According to ωB97X-D3(BJ), gaseous MoH5 (name: molybdenum pentahydride) has a shortest centre–ligand Mo–H bond distance of 1.643 Å, a longest Mo–H distance from the central atom to a ligand of 1.704 Å, a smallest H–Mo–H bond angle of 57 degrees and a widest angle at molybdenum between two Mo–H bonds of 117 degrees.